DFT results

bare molybdenum(110), Mo(CO)6 adsorbed on a full inhibitor layer of acetylacetone (enol) (bound by Hacac → C5H7O2* + ½ H2; 3.3 per nm²), 1.54 nm² cell, gas at 10 Pa / transition-state theory on optB88-vdW//r²SCAN+rVV10 (remark: not checked against measurements; with estimated vibrations) / log10 of the fractional coverage of physisorbed or chemisorbed intact molecules in equilibrium with the gas at 250 °C, not counting reactions: -7.8
non-crystalline In–Ga–Zn oxide with [In]:[Ga]:[Zn] = 3:1:2, O atom (bonded to 1 In and 3 Zn; 3.69 Å from the defect) at an O vacancy (charge +2; the missing O was bonded to 2 In and 1 Ga; nearest metals Ga at 2.4 Å, In at 2.6 Å, Ga at 3.2 Å, In at 3.3 Å and Zn at 3.4 Å) / LAK on r²SCAN geometries (remark: such values missed their lab check; a learned potential made the glass) / ¹⁷O quadrupolar coupling constant C_Q: 2.96 MHz
pristine CoO(100) surface, reaction Co* + TiCl4(g) → [1 Ti in Co's place, with 2 Cl adsorbed]* + CoCl2(g) at a top Co atom (originally bonded to 5 O), 1.42 nm² cell / rev-vdW-DF2//r²SCAN+rVV10 (remark: not checked against measurements; a structure isn't fully relaxed; its electronic state is in doubt) / reaction energy of the conversion: -1.22 eV
amorphous HfO2 bearing 6.7 OH per nm², with adsorbed SiH3(NiPr2), coverage 0.84 per nm², intact / r²SCAN+rVV10 (remark: one small patch, and a learned potential made the glass) / substrate deformation energy E_def,sub: 0.05 eV / adsorbate distortion energy: 0.03 eV / interaction energy of adsorbate and substrate frozen in their adsorbed geometries: -1.09 eV / nonlocal dispersion contribution to the adsorption energy: -0.62 eV
TiN(001)–amorphous Al2O3–TiN(001) junction with O added at an areal density of 5.2 nm⁻², O atom (bonded to 3 Al at 1.77 to 1.92 Å; 2.7 Å from the defect's centre; 3.8 Å into the amorphous Al2O3 from the electrode's outer plane) at H on O's site (1.8 Å into the amorphous Al2O3 from the electrode's outer plane) in a stack / PBEsol ΔSCF on r²SCAN geometries (remark: atoms' shifts narrowly missed their lab check; one small model of the interface; the stack has a lower, rebuilt form) / O 1s core-level shift relative to the same atom in the defect-free structure: 0.10 eV / initial-state term of ΔE_B(O 1s) relative to the same atom in the defect-free model: 0.14 eV / final-state component of the O 1s CLS vs. the same atom in the defect-free cell: -0.04 eV
diamond-cubic germanium (Fd-3m, #227), pair made of a F interstitial defect and a lattice vacancy, at the measured lattice, charge -2, spin 1/2, about C1 symmetry, nucleus: Ge with 4 Ge at 2.46 to 2.54 Å, 5.61 Å from the atom with the most spin / hybrid DFT (HSE06) (remark: probably depends on the cell's size; sensitive to the k-mesh) / spin density integrated over the atom's Voronoi cell: 0.063 electrons / local s-channel spin population (PAW-sphere projection): 0.009 electrons / l = 1 component of the spin population in the atom's PAW sphere: 0.027 electrons / d-orbital spin population in the atom's PAW sphere: 0.001 electrons
TeBr2⁺ formation from gas-phase TeBr3 (e⁻ + TeBr3 → TeBr2⁺ + Br + 2e⁻) / PBE0-D3(BJ)//ωB97X-D3(BJ) (remark: not checked against measurements) / thermodynamic threshold energy at 0 K: 9.76 eV
gas-phase dissociative ionization e⁻ + CoCp(CO)(NH3) → Co(CO)(NH3) + Cp⁺ + 2 e⁻ / ωB97M-V//ωB97X-D3(BJ) (remark: not checked against measurements; the double hybrid and the other functionals disagree; a ground state's spin is unsure) / thermodynamic threshold energy at 0 K: 11.16 eV